Simulation summary

derived from the RPA on formation and cohesion (on r2SCAN's orbitals) predicts that sulvanite Cu₃S₄V has a random-phase approximation (RPA) formation energy E_f normalized per S atom of -1.29 eV.
derived from the RPA on formation and cohesion (on r2SCAN's orbitals) predicts that chalcopyrite CuGaS2 [I-42d] has a random-phase approximation (RPA) formation energy E_f normalized per S atom of -1.48 eV.